DFT results

Within r2SCAN+rVV10, the reaction Al* + F* + CH4(g) → Al(CH3)* + HF(g) at a top Al atom (originally bonded to 3 F and 3 O) on α-Al₂O₃(0001) slab with a fluorinated surface holding 10.2 F per nm² (rebuilt surface geometry, in-plane cell area 1.37 nm²) (remark: not checked against measurements; a state may be metastable; the surface has many rebuilt forms, and lower ones may exist) is found to have a reaction energy ΔE for taking up the ligand of 2.05 eV. Within RPBE ΔSCF on r2SCAN+rVV10 geometries, a surface Co atom (bonded to 9 Co, and to Cl and Hf of the adsorbate; 0.1 Å above the adsorbate-free surface's top heavy atom; one of 2 alike) beside intact adsorbed HfCp2Cl2 on Co(0001) (clean surface) (surface concentration Γ = 1.19 nm⁻²) (remark: its lab check passed, but had no case like this; its calibration, in a metal, may not carry over; about the mean of a spin-split line) is found to have a BE(Co 2p3/2) relative to the Fermi edge with single-line experimental calibration of 778.10 eV. Within r2SCAN+rVV10, a single Ru adatom on one pseudomorphic layer of Pd grown on Cu(100) (remark: not checked against measurements; the search for paths was incomplete; a lower site may have been missed; the adatom is metastable, as it's lower once it enters or rearranges the surface; the adatom is partly embedded, or the surface buckles under it; probably depends on the cell's size; the added element's arrangement is assumed) is found to have an exchange diffusion barrier with a surface atom of 0.442 eV. the decomposition of SiCl₃CH₃* into SiCl₂CH₃* and Cl* over Si/Ti-terminated TiSi₂(131) in the C54 phase (lattice constants ordered a < b < c) was studied in RPBE//rev-vdW-DF2, where its intrinsic activation energy of the surface step, from the adsorbed reactant equals 0.41 eV and its transition-state energy referenced to the vapour-phase reactant equals 0.45 eV. Within TASK, N on O's site with added H near the interface of amorphous Al2O3 on β-Ga2O3(-201) (3.3 Å inside β-phase Ga₂O₃ from interface #1) (remark: one site in one model; one charge is only metastable; the passivant doesn't stay bonded at the defect; the same calculation in HSE06 missed its lab check) is found to have a (+1/0) CTL referenced to the VBM of β-Ga₂O₃ of -0.12 eV. Within r2SCAN meta-GGA, dissolved Y in Al [Fm-3m] (remark: this method missed its lab check on differences between solutes) is found to have an equilibrium Ea for diffusion via vacancies, from the ground-state site of 1.15 eV. Within LAK on r2SCAN geometries, R3m InGaZnO₄ with 11.1% of the Ga atoms replaced by Sc (1.4×10²¹ cm⁻³) (crystal with separate Ga and Zn layers, neutral dopants in a periodic supercell, undoped r2SCAN lattice parameters, without SOC) (remark: the same calculation in HSE06 missed its lab check) is found to have a calculated dopant-induced band-gap change ΔEg between host-derived band edges of 0.124 eV. Ti on the Mo site at the (114)[11̄0] symmetric tilt grain boundary in C11b MoSi₂ (0.81 nm² per solute atom) was studied in r2SCAN meta-GGA (remark: not checked against measurements; the host has moments that may be an artifact; the fracture surfaces are metastable), where its Rice-Wang change in cleavage work per impurity atom (negative when embrittling), impurity at its minimum-energy site on either cleaved surface equals -0.35 eV, its ΔW_sep per unit area with the solute on its preferred fracture surface, at the most stable site equals -0.07 J/m2 and its segregation energy at the free surface for the solute in its preferred site on either fracture surface, zero at a substitutional site in bulk MoSi₂ (negative = segregates) equals -1.04 eV. Within TASK on r2SCAN geometries, ZnO:Ta (P6₃mc) with [Ta] = 5.9×10²⁰ cm⁻³ (1.39% of Zn sites) (ordered neutral dopants, r2SCAN lattice parameters of the pristine host, site symmetry 3m, spin-orbit coupling neglected) (remark: not checked against measurements; another form is close in energy, and other methods may prefer it) is found to have an EV(doped) − EV(undoped) with the host cores aligned of -0.019 eV, an unfolded weight at the valence band edge Ev of 89 %, a Ta-projected weight of the valence-band edge of 0.0 %, a ΔE_CBM (doped minus undoped, host cores aligned) of 0.359 eV, a fraction of spectral weight preserved at the conduction band edge of 66 % and a CBM weight on Ta of 1.1 %. A Cu–Sn defect pair (Cuᵢ–Sn(Si)) in alpha-quartz silica (charge 0, spin 1/2, about C1 symmetry, nucleus: O with 1 Si at 1.60 Å and 1 Sn at 1.96 Å, 1.96 Å from the atom with the most spin) was studied in HSE06 hybrid DFT (remark: this charge is never the stable one), where its isotropic hyperfine parameter a for ¹⁷O equals -73.7 MHz, its ¹⁷O dipolar hyperfine coupling T (A∥ = a_iso + 2T) equals -17.4 MHz, its oxygen-17 quadrupole coupling constant (QCC) equals -4.34 MHz, its η_EFG equals 0.83, its Voronoi atomic spin population ρ equals 0.102 electrons and its site-projected net spin of s character (PAW sphere) equals 0.009 electrons. A gain peak (mostly the bend of OH bonded to two Hf) in the infrared difference spectrum (after less before, reacting groups only, field normal to the surface, 20 cm-1 line width) of the step O-H* + O-Hf(OH)3* → (O)2Hf(OH)2* + H2O (earlier: HfCl4 binds at O-H and loses Cl as HCl, then H2O replaces the grafted group's Cl with OH, releasing HCl (three times)) on hydroxylated (1̄11)-oriented monoclinic HfO₂ surface with 2.3 × 10¹⁴ terminal and 2.3 × 10¹⁴ bridging OH per cm² (1.3 nm² supercell) was studied in r2SCAN+rVV10 (remark: not checked against measurements; the product may have lower forms), where its per-cell gain in infrared absorption intensity, given as that of one equally tall line equals 1.2 km/mol. Within r2SCAN-D4//ωB97X-D3(BJ), the reactant complex of the gas-phase protolysis ScCl2I + HI → ScClI2 + HCl (singlet) (remark: not checked against measurements) is found to have a ΔH_298 with respect to the isolated reactants of -56.6 kJ mol⁻¹. An In atom (bonded to 4 O; to 5 O without the defect; 2.57 Å from the defect) at an O vacancy (charge 0; the missing O was bonded to 1 In and 3 Zn; nearest metals Zn at 1.7 Å, Zn at 1.9 Å, Zn at 2.0 Å, In at 2.6 Å and Zn at 3.1 Å) in amorphous In-Zn oxide (In:Zn = 1:5) was studied in r2SCAN meta-GGA (remark: such values missed their lab check, which had only other elements; a learned potential made the glass; it may ionize in a larger cell), where its ¹¹⁵In quadrupolar coupling constant C_Q equals 320 MHz and its quadrupolar asymmetry equals 0.61. The reaction In(dmae)3* → In vacancy + In(dmae)3(g) (dmae = 2-dimethylaminoethoxide) at a top In atom (originally bonded to 6 F) on (011̄2)-oriented InF₃ surface (surface unit cell of 1.17 nm²) was studied in r2SCAN+rVV10 (remark: not checked against measurements; crowded by its periodic images), where its E_des of the etch product equals 5.06 eV. Within transition-state theory with Eckart tunneling on ωB97M-V//ωB97X-D3(BJ), the gas-phase protolysis Ti(CH3)2Cp2 + HCOOH → Ti(HCOO)(CH3)Cp2 + CH4 (remark: this method missed its lab check on rates) is found to have a log10 of the reaction efficiency k/k_coll at 100 °C in the high-pressure limit of -11.2, a log10 of the reaction efficiency k/k_coll at 200 °C in the high-pressure limit of -10.2, a log10 of the reaction efficiency k/k_coll at 300 °C in the high-pressure limit of -9.4 and a log10 of the reaction efficiency k/k_coll at 400 °C in the high-pressure limit of -8.9. An O atom (bonded to 1 In and 2 Ga at 1.90 to 2.13 Å) in non-crystalline In-Ga oxide of metal composition In:Ga = 1:1 (quenched structure 8, no defects) was studied in r2SCAN with semicore states (remark: such values missed their lab check; a learned potential made the glass), where its ¹⁷O quadrupole coupling C_Q (eQV_zz/h) equals 4.28 MHz. A Li–Hf defect pair (LiAl–HfAl) in wurtzite aluminum nitride [P6₃mc, No. 186] (charge +1, spin 1, about Cs symmetry, nucleus: Li with 4 N at 1.93 to 2.14 Å, part of the defect, 2.14 Å from the atom with the most spin) was studied in HSE06 hybrid DFT, where its smallest-magnitude principal value of the ⁷Li hyperfine tensor equals 2.64 MHz, its ⁷Li A-tensor eigenvalue with the second-largest absolute value equals 6.62 MHz and its A(⁷Li) principal value (largest in magnitude) equals 10.6 MHz. Within RPBE//rev-vdW-DF2, the reaction cyclo[CH(SiI3)CHCHCHCH]* → (Cp)* + SiI3* on Ni/Si-terminated NiSi(010) (axes b < a < c) is found to have an intrinsic activation energy of the surface step, from the adsorbed reactant of 1.13 eV and a transition-state energy referenced to the vapour-phase reactant of 0.47 eV. A Ga atom (bonded to 4 O; 2.97 Å from the defect) at an O vacancy holding two H (charge 0; as two H on metals; the missing O was bonded to 4 In; nearest metals In at 2.2 Å, In at 2.2 Å, In at 2.3 Å, In at 2.4 Å and Ga at 3.7 Å) in non-crystalline In-Ga oxide of metal composition In:Ga = 2:1 was studied in r2SCAN meta-GGA (remark: such values missed their lab check; a learned potential made the glass), where its NQCC C_Q for Ga-71 equals 14.0 MHz and its quadrupolar asymmetry equals 0.41. Within DFT (PBEsol), tantalum trialuminide [I4/mmm, No. 139] (D0₂₂, strain along the (100) normal only, in-plane cell frozen) (remark: past the first instability in r2SCAN) is found to have a true stress σ at a tensile strain of 18% of 27.8 GPa, a true stress σ at a tensile strain of 21% of 28.8 GPa, a true stress σ at a tensile strain of 24% of 29.2 GPa, a true stress σ at a tensile strain of 27% of 29.3 GPa, a true stress σ at a tensile strain of 30% of 28.9 GPa and a true stress σ at a tensile strain of 33% of 27.8 GPa. A Zn atom (bonded to 3 O; to 4 O without the defect; 2.43 Å from the defect) at interstitial H (charge -1; as a hydroxyl; nearest metals Zn at 2.4 Å, Zn at 2.6 Å, In at 2.7 Å, In at 2.8 Å and In at 2.8 Å) in non-crystalline In-Zn oxide of metal composition In:Zn = 2:1 was studied in HSE06 on r2SCAN geometries (remark: such values missed their lab check; a learned potential made the glass; it may ionize in a larger cell; metals trap two of the electrons, and in HSE06 such forms are almost never as stable as charge +1; the sign means little, as η is near 1), where its C_Q(⁶⁷Zn) equals 12.7 MHz. A Ga atom (neighbours O at 1.81, 1.85, 1.85 and 1.94 Å; nearest metal In at 3.05 Å; 2.7 Å from the defect) at interstitial H (charge +1; as a hydroxyl; nearest metals Ga at 2.5 Å, In at 2.6 Å, Ga at 2.7 Å, In at 2.9 Å and Ga at 2.9 Å) in amorphous 2:3:1 indium-gallium-zinc oxide was studied in r2SCAN meta-GGA (remark: such values missed their lab check; a learned potential made the glass), where its NQCC C_Q for Ga-71 equals 18.9 MHz and its quadrupolar asymmetry equals 0.49. Within r2SCAN on HSE06 geometries, substitutional W on the Ga site (WGa) in beta-gallium oxide (charge 0, spin 3/2, on the Ga site with 6 O at a mean 2.00 Å, about Cs symmetry, nucleus: Ga with 4 O at 1.83 to 1.86 Å, 3.36 Å from the atom with the most spin, mean of 2 alike) is found to have a CQ(⁶⁹Ga) of 14.3 MHz and a Voronoi atomic spin population ρ of 0.008 electrons. Within r2SCAN meta-GGA, an O atom (bonded to 2 In and 2 Zn; to 2 In and 1 Zn without the defect; 2.98 Å from the defect) at an O vacancy with one H 3.7 Å away (charge -1; as H on metal; the missing O was bonded to 1 In, 1 Ga and 2 Zn; the metals nearest to the vacant site are Ga at 1.2 Å, Ga at 1.7 Å, Ga at 2.8 Å, Zn at 3.0 Å and In at 3.3 Å) in a-InGaZnO₄ obtained at a quenching rate of 3 K ps⁻¹ (remark: such values missed their lab check; a learned potential made the glass; it may ionize in a larger cell; metals trap two of the electrons, and in HSE06 such forms are almost never as stable as charge +1) is found to have a ¹⁷O quadrupole coupling C_Q (eQV_zz/h) of 2.74 MHz and a quadrupolar asymmetry of 0.57.